Within rev-vdW-DF2, Hf2SSe3 (Cm) is found to have a D_calc of 7.172 g/cm³, a mean distance to the closest neighbouring atom of 2.607 Å, an a-axis length of 13.78 Å, a unit cell dimension b of 3.703 Å, a unit-cell parameter c of 6.411 Å and an angle β between the conventional lattice vectors a and c of 117.7 degrees.
InGaS2 (P63mc) was studied in LDA, where its theoretical direct gap E_g,dir equals 0.752 eV.
Within PBE+U, RbCoFeF6 (C2/m) is found to have an a-axis length of 12.97 Å, a unit cell dimension b of 7.329 Å, a unit-cell parameter c of 7.494 Å and an angle β between the conventional lattice vectors a and c of 125.3 degrees.
Within PBE, Sr3Zr2O7 (I4/mmm) is found to have a D_calc of 5.049 g/cm³, a mean distance to the closest neighbouring atom of 2.214 Å, an a-axis length of 4.168 Å, a unit-cell parameter c of 21.10 Å and an average distance from the Zr site to its 6 nearest neighbors of 2.090 Å.
La2YScO6 (Pm) was studied in PBE (remark: doubtful), where its unit-cell parameter c equals 6.833 Å.
Within PBE, TiGeO4 (Cmmm) (with the lattice vectors of SnGeO4) is found to have a theoretical direct gap E_g,dir of 0.675 eV.
Mo4Mn6Fe7C5 (Cm) was studied in PBE, where its volume equals 10 Å³ per atom.
Within r2SCAN, Cd2Bi2S4IBr (Cm) ((001)-plane biaxial strain: +3.6%) is found to have a maximum distance from Cd to its first-shell neighbors of 3.005 Å and a strain component in the direction normal to (001) of -2.971 %.